PET-MAD-S 1.6 (machine-learned potential) predicts that tetragonal PtCo₃Al₄ [P4/mmm, tetragonal] (+1.5% uniaxial strain along [110]) has an energy relative to the unstrained cell of 0.888 meV/atom and a uniaxial stress, positive in tension of 0.943 GPa.

r2SCAN+D3(BJ) gives triclinic C₁₀Br₂₂ [P1̄, triclinic] (-0.8% biaxial strain in the (100) plane) a density of states within about 0.4 eV of the Fermi level of 0.161 states/eV per atom, an energy relative to the unstrained cell of 0.250 meV/atom and a mean in-plane stress, positive in tension of -0.166 GPa.